According to r2SCAN+D3(BJ)-ATM, the (11-20) surface of MgCdSTe (space group R3m) (8.6 Å film) has a γ$_{surf}$ of 0.40 J/m^2. At the r2SCAN level, the (11$\bar{2}$0) surface plane of Ga$_{3}$AlP$_{3}$Sb (space group R3m, #160) (film thickness 7.9 Å) shows a γ$_{surf}$ of 0.69 J/m^2. According to r2SCAN, the (11$\bar{2}$0) surface plane of Mg$_{3}$TiRh$_{4}$ (space group R$\bar{3}$m, #166) (film thickness 10.9 Å) has a γ$_{surf}$ of 1.83 J/m^2. According to LDA, the (110) surface of Co2AgAl3 (space group P4/mmm) (10.0 Å film) (remark: doubtful: it includes the strain energy of another functional's geometry) has a γ$_{surf}$ of 1.98 J/m^2. At the HISS level, the (110) surface of CoNi4 (space group I4/m) (7.8 Å film) (remark: doubtful: it includes the strain energy of another functional's geometry) shows a γ$_{surf}$ of 1.30 J/m^2. At the PET-MAD-S 1.6 (machine-learned potential) level, the (100) surface plane of Pd$_{4}$Ge (space group Cmmm, #65) (film thickness 6.0 Å) shows a γ$_{surf}$ of 1.38 J/m^2. According to r2SCAN, the (110) surface plane of TaCu$_{2}$Zn$_{3}$ (space group P4/mmm, #123) (film thickness 8.0 Å) has a γ$_{surf}$ of 1.75 J/m^2. At the WC level, the (11$\bar{2}$0) surface plane of Ba$_{2}$NiGe (space group R3m, #160) (film thickness 8.5 Å) (remark: doubtful: it includes the strain energy of another functional's geometry) shows a γ$_{surf}$ of 0.75 J/m^2. According to MACE-MPA-0+D3(BJ) (machine-learned potential), the (11$\bar{2}$0) surface plane of MgCd$_{4}$Te$_{5}$ (space group R3m, #160) (film thickness 6.9 Å) has a γ$_{surf}$ of 0.36 J/m^2. At the r2SCAN level, the (001) surface plane of Ba$_{2}$NiN$_{2}$ (space group I4/mmm, #139) (film thickness 12.6 Å) shows a γ$_{surf}$ of 0.56 J/m^2. At the r2SCAN level, the (110) surface plane of MgCd$_{4}$O$_{5}$ (space group I4/mmm, #139) (film thickness 9.3 Å) shows a γ$_{surf}$ of 0.70 J/m^2. At the HSE12s level, the (100) surface plane of Hf$_{2}$RuSi$_{2}$ (space group P4/mbm, #127) (film thickness 18.8 Å) (remark: doubtful: it includes the strain energy of another functional's geometry) shows a γ$_{surf}$ of 2.58 J/m^2. According to PBEsol, the (100) surface plane of Cu$_{3}$SbTe$_{4}$ (space group I$\bar{4}$2m, #121) (film thickness 6.0 Å) has a γ$_{surf}$ of 0.45 J/m^2. According to HISS, the (11$\bar{2}$0) surface plane of Pd$_{2}$CuIn (space group P3m1, #156) (film thickness 5.8 Å) (remark: doubtful: it includes the strain energy of another functional's geometry) has a γ$_{surf}$ of 0.91 J/m^2. According to r2SCAN, the (100) surface of ReGa3 (space group P42/mnm) (6.5 Å film) (remark: doubtful: it includes the strain energy of another functional's geometry) has a γ$_{surf}$ of 1.78 J/m^2. At the r2SCAN level, the (110) surface of RbTlS (space group C2/m) (16.8 Å film) (remark: doubtful: it includes the strain energy of another functional's geometry) shows a γ$_{surf}$ of 0.20 J/m^2. According to HISS, the (001) surface plane of Sc$_{5}$SnBi$_{4}$ (space group I4/m, #87) (film thickness 8.9 Å) (remark: doubtful: it includes the strain energy of another functional's geometry) has a γ$_{surf}$ of 0.61 J/m^2. According to r2SCAN, the (10-10) surface of La3IrNi2Sn3 (space group P-62m) (12.8 Å film) has a γ$_{surf}$ of 1.12 J/m^2. At the r2SCAN+SOC level, the (101) surface plane of Nb$_{4}$VGa$_{3}$ (space group I4/mcm, #140) (film thickness 6.7 Å) (remark: doubtful: it includes the strain energy of another functional's geometry) shows a γ$_{surf}$ of 2.31 J/m^2. According to r2SCAN, the (100) surface plane of CoPtPdNi (space group I$\bar{4}$m2, #119) (film thickness 7.5 Å) has a γ$_{surf}$ of 1.85 J/m^2. According to LDA, the (10$\bar{1}$0) surface plane of MnNiSe$_{2}$ (space group P$\bar{3}$m1, #164) (film thickness 12.6 Å) (remark: doubtful: it includes the strain energy of another functional's geometry) has a γ$_{surf}$ of 0.56 J/m^2. According to LDA, the (100) surface of ScFe4As2 (space group P42/mnm) (10.4 Å film) (remark: doubtful: it includes the strain energy of another functional's geometry) has a γ$_{surf}$ of 2.18 J/m^2. According to r2SCAN+SOC, the (110) surface plane of Ga$_{2}$SnTe (space group I$\bar{4}$2d, #122) (film thickness 10.9 Å) (remark: doubtful: it includes the strain energy of another functional's geometry) has a γ$_{surf}$ of 0.51 J/m^2. According to PBEsol, Nb3MoCN2(010) surface (space group Immm) (t_film = 10.9 Å) has a γ$_{surf}$ of 1.95 J/m^2.